DFT results

crystal	space group	system	functional	remark	work function Φ [eV]
Mg-La-Pt-Ag compound Mg<sub>4</sub>La<sub>2</sub>PtAg	Amm2	(110)-oriented surface, 5.8 Å film	HSE06	-	3.40
magnesium rhodium silicide Mg<sub>2</sub>RhSi	P6<sub>3</sub>/mmc	(10-10)-oriented surface, 3.6 Å film	HSE06	doubtful	2.81
iron germanide Fe<sub>3</sub>Ge	Pm-3m	(311)-oriented surface, 4.3 Å film	r2SCAN	doubtful: the cells may differ in a second way, such as a distortion that only some of them made, so their differences needn't come from the stated change	4.46
Pd-Al compound PdAl<sub>3</sub>	Pnma	(100)-oriented surface, 6.7 Å film	r2SCAN	-	4.08